BPSG oxide with atomic ratios B/Si = 3/14 and P/Si = 2/14 (simulation cell Si28B6P4O75), reaction P-O + CH3OH → P-OCH3 + H-O of one molecule with one P-O bond, at one 1.59 Å bond picked as typical, with the attacked P bonded to 4 O, and the leaving O to 1 P and 1 Si at an angle of 129° to the bond by PBE0-D3(BJ) on r2SCAN+rVV10 geometries (remark: not checked against measurements; the glass is a bond-switching model) -> energy of the pre-reaction complex relative to the gas-phase molecule and the bare glass 0.13 eV
OSG (SiCOH) with one methyl group per three Si atoms (modeled as Si30C10O55H30), reaction Si-O + CH3OH → Si-OCH3 + H-O of one molecule with one Si-O bond, at one 1.63 Å bond picked for a low product, with the attacked Si bonded to 3 O and 1 C, and the leaving O to 2 Si at an angle of 151° to the bond by r2SCAN+rVV10 (remark: not checked against measurements; the glass is a bond-switching model) -> energy of the pre-reaction complex relative to the gas-phase molecule and the bare glass -0.24 eV
phosphosilicate glass with one P to eight Si (modelled as Si32P4O74), reaction Si-O + H2S → Si-SH + H-O of one molecule with one Si-O bond, at one 1.62 Å bond picked as typical, with the attacked Si bonded to 4 O, and the leaving O to 2 Si at an angle of 148° to the bond by r2SCAN+rVV10 (remark: not checked against measurements; the glass is a bond-switching model) -> energy of the pre-reaction complex relative to the gas-phase molecule and the bare glass 0.75 eV
BSG (Si30B8O72, B:Si = 4:15), reaction B-O + H2 → B-H + H-O of one molecule with one B-O bond, at one 1.37 Å bond picked as typical, with the attacked B bonded to 3 O, and the leaving O to 1 B and 1 Si at an angle of 118° to the bond by PBE0-D3(BJ) on r2SCAN+rVV10 geometries (remark: not checked against measurements; the glass is a bond-switching model) -> energy of the pre-reaction complex relative to the gas-phase molecule and the bare glass 0.54 eV
amorphous-phase GeS2, reaction Ge-S + H2S → Ge-SH + H-S of one molecule with one Ge-S bond, at one 2.14 Å bond picked for a low transition state, with the attacked Ge bonded to 3 S, and the leaving S to 2 Ge at an angle of 100° to the bond by rev-vdW-DF2 on r2SCAN+rVV10 geometries (remark: not checked against measurements; a learned potential made the glass) -> energy of the pre-reaction complex relative to the gas-phase molecule and the bare glass -1.01 eV
amorphous-phase Ta3N5, reaction Ta-N + NH3 → Ta-NH2 + H-N of one molecule with one Ta-N bond, at one 2.2 Å bond picked for a low transition state and for a low product, with the attacked Ta bonded to 6 N, and the leaving N to 3 Ta at angles of 94° and 172° to the bond by rev-vdW-DF2 on r2SCAN+rVV10 geometries (remark: not checked against measurements; a learned potential made the glass; other bonds change too; the search is unsure in glasses with a metal) -> energy of the pre-reaction complex relative to the gas-phase molecule and the bare glass 0.73 eV
amorphous-phase Al3O3N, reaction Al-N + NH3 → Al-NH2 + H-N of one molecule with one Al-N bond, at one 2.04 Å bond picked for a low transition state, with the attacked Al bonded to 1 O and 3 N, and the leaving N to 4 Al at angles of 107°, 110° and 112° to the bond by PBE0-D3(BJ) on r2SCAN+rVV10 geometries (remark: not checked against measurements; a learned potential made the glass; other bonds change too; the search is unsure in glasses with a metal) -> energy of the pre-reaction complex relative to the gas-phase molecule and the bare glass 0.88 eV
amorphous-phase GeSe, reaction Ge-Se + NH3 → Ge-NH2 + H-Se of one molecule with one Ge-Se bond, at one 2.5 Å bond picked for a low transition state, with the attacked Ge bonded to 2 Se, and the leaving Se to 2 Ge at an angle of 93° to the bond by r2SCAN+rVV10 (remark: not checked against measurements; a learned potential made the glass) -> energy of the pre-reaction complex relative to the gas-phase molecule and the bare glass -0.56 eV
a-SiOCN (11 at.% H, Si40O40N18C10H14 supercell), reaction Si-C + CH3OH → Si-OCH3 + H-C of one molecule with one Si-C bond, at one 1.91 Å bond picked for a low transition state, with the attacked Si bonded to 1 O and 3 C, and the leaving C to 4 Si at angles of 106°, 107° and 122° to the bond by r2SCAN on r2SCAN+rVV10 geometries (remark: not checked against measurements; the glass is a bond-switching model) -> energy of the pre-reaction complex relative to the gas-phase molecule and the bare glass -0.26 eV
amorphous SiOₓ with x = 1.5 (modelled as Si44O66), reaction Si-O + H2 → Si-H + H-O of one molecule with one Si-O bond, at one 1.62 Å bond picked as typical, with the attacked Si bonded to 3 O and 1 Si, and the leaving O to 2 Si at an angle of 148° to the bond by r2SCAN on r2SCAN+rVV10 geometries (remark: not checked against measurements; the glass is a bond-switching model) -> energy of the pre-reaction complex relative to the gas-phase molecule and the bare glass 0.05 eV
porous OSG low-k dielectric (SiCOH) with Si:CH3 = 3:2 (represented by Si27C18O45H54), reaction Si-O + CH3OH → Si-OCH3 + H-O of one molecule with one Si-O bond, at one 1.61 Å bond picked for a low transition state, with the attacked Si bonded to 4 O, and the leaving O to 2 Si at an angle of 148° to the bond by r2SCAN+rVV10 (remark: not checked against measurements; the glass is a bond-switching model) -> energy of the pre-reaction complex relative to the gas-phase molecule and the bare glass -0.36 eV
hydrogenated amorphous Si network (H12Si108) in which 10% of the atoms are H, reaction Si-H + CH3OH → Si-OCH3 + H2 of one molecule with one Si-H bond, at one 1.5 Å bond picked as typical, with the attacked Si bonded to H at 1.50, Si at 2.38, Si at 2.39 and Si at 2.41 Å, and the leaving H to 1 Si by rev-vdW-DF2 on r2SCAN+rVV10 geometries (remark: not checked against measurements; a learned potential made the glass; some cells of the glass have a lower form) -> energy of the pre-reaction complex relative to the gas-phase molecule and the bare glass -0.13 eV
organosilicate glass (SiCOH) with CH3/Si = 1 (Si22C22O33H66 model), reaction Si-O + CH3OH → Si-OCH3 + H-O of one molecule with one Si-O bond, at one 1.63 Å bond picked as typical, with the attacked Si bonded to 3 O and 1 C, and the leaving O to 2 Si at an angle of 130° to the bond by PBE0-D3(BJ) on r2SCAN+rVV10 geometries (remark: not checked against measurements; the glass is a bond-switching model) -> energy of the pre-reaction complex relative to the gas-phase molecule and the bare glass -0.40 eV
SiO2 (amorphous, ordinary density, from bond switching), reaction Si-O + HCl → Si-Cl + H-O of one molecule with one Si-O bond, at one 1.62 Å bond picked for a low transition state, with the attacked Si bonded to 4 O, and the leaving O to 2 Si at an angle of 122° to the bond by PBE0-D3(BJ) on r2SCAN+rVV10 geometries (remark: not checked against measurements; the glass is a bond-switching model) -> energy of the pre-reaction complex relative to the gas-phase molecule and the bare glass -0.08 eV
amorphous-phase HfSiO4, reaction Si-O + NH3 → Si-NH2 + H-O of one molecule with one Si-O bond, at one 1.62 Å bond picked as typical, with the attacked Si bonded to 4 O, and the leaving O to 2 Si at an angle of 133° to the bond by PBE0-D3(BJ) on r2SCAN+rVV10 geometries (remark: not checked against measurements; a learned potential made the glass; other bonds change too; the search is unsure in glasses with a metal) -> energy of the pre-reaction complex relative to the gas-phase molecule and the bare glass -0.63 eV
amorphous-phase AlN, reaction Al-N + H2S → Al-SH + H-N of one molecule with one Al-N bond, at one 1.84 Å bond picked for a low transition state, with the attacked Al bonded to 4 N, and the leaving N to 4 Al at angles of 87°, 119° and 125° to the bond by PBE0-D3(BJ) on r2SCAN+rVV10 geometries (remark: not checked against measurements; a learned potential made the glass; other bonds change too; the search is unsure in glasses with a metal) -> energy of the pre-reaction complex relative to the gas-phase molecule and the bare glass 0.78 eV